Calculated properties

tetragonal perovskite BaTiO$_3$, (100)-plane biaxial strain: +1.5% by PBE => average ε$_∞$ 6.029, n$_∞$ (orientational average) 2.455 [experimental value: unstrained BaTiO3 (P4mm): electronic permittivity 5.8 (square of refractive index), refractive index 2.4 (average)]
La$_2$RuAlO$_6$ (space group P4/mmm), at a pressure of 8 GPa by PBEsol => relative volume change -3.429 %
Al$_7$P$_2$As$_5$ (space group R3m) by HSE06 => calculated direct band gap 2.959 eV
GaAs, ε_[110] = +3%, uniaxial by PBE => lowest optical-branch frequency at the BZ center (negative for an imaginary mode) 245.2 1/cm
GdRh2Cu2Ga8 (space group Fmmm) by PBE+U => formation enthalpy -0.4 eV/atom
RuNiGeSi (space group Pmn2$_1$), ε_[100] = -3%, uniaxial by MACE-MPA-0 (machine-learned potential) => elastic strain energy 4.609 meV per atom, uniaxial stress (tension positive) -3.728 GPa
LaBi$_2$RuO$_6$ (space group R3) by LDA (remark: doubtful: it includes the strain energy of another functional's geometry) => formation enthalpy -1.8 eV/atom
CdZn2S3 (space group R3), +1% biaxial strain in the (0001) plane by PBE => out-of-plane strain ε$_⊥$ for the (0001) orientation -0.671 %
SrMnSn$_2$ (space group I4/mmm) by LDA (remark: not the ground state) => net spin moment 0.6 μ_B/atom
LiFe$_2$Tl (space group P6$_3$/mmc) by PBEsol => average DOS within approximately ±0.2 eV of the Fermi level 0.863 states/eV per atom, degree of spin polarisation around E$_F$ -51.00 %, maximum atom-resolved spin moment 2.402 μ_B
ordered Cd$_{0.25}$Zn$_{0.75}$Se$_{0.5}$Te$_{0.5}$ (space group Pm), at a pressure of 1 GPa by LDA => average volume per atom 25 Å3/atom
ordered Hf$_{0.5}$Ti$_{0.5}$O$_2$ (space group Pc) by MACE-MPA-0 (machine-learned potential) => average volume per atom 11 Å3/atom